Simulation summary

r2SCAN+rVV10 run on hexagonal Sc2TeS (No. 194), neutral missing Sc atom, 32-atom supercell, referenced to the pure elements finished: formation energy E_f = 1.64 eV
PBEsol run on monoclinic LaZn5Ga7 intermetallic (No. 5), neutral La-on-Ga antisite (next to 7 Ga, 1 La and 6 Zn), 26-atom supercell, referenced to the pure elements finished: formation energy E_f = -0.17 eV
r2SCAN+SOC run on monoclinic titanium molybdenum germanide TiMoGe4 (No. 12), neutral missing Mo atom, 36-atom supercell, referenced to the pure elements (remark: doubtful: it includes the strain energy of another functional's geometry) finished: formation energy E_f = 2.98 eV
PET-OMAD-S (machine-learned potential) run on tetragonal SrRu2GeAs (No. 107), neutral Sr interstitial, 25-atom supercell, referenced to the pure elements finished: formation energy E_f = 4.68 eV
rVV10 run on trigonal VSn4S5Se5 (No. 156), neutral missing Sn atom (site 3 of 4), 45-atom supercell, referenced to the pure elements finished: formation energy E_f = 3.77 eV
HSE06 run on Ba2MgP2 (Ibam), neutral Li interstitial, 30-atom cell, from the pure elements (remark: doubtful: it includes the strain energy of another functional's geometry) finished: formation energy E_f = 0.68 eV
r2SCAN run on tetragonal Ba2Pt3AuGa4 intermetallic (No. 115), neutral missing Pt atom (5-fold site), 30-atom supercell, referenced to the pure elements finished: formation energy E_f = 1.96 eV
r2SCAN run on trigonal sodium sulfite (No. 147), neutral Na-on-S antisite, 36-atom supercell, referenced to the pure elements finished: formation energy E_f = 6.48 eV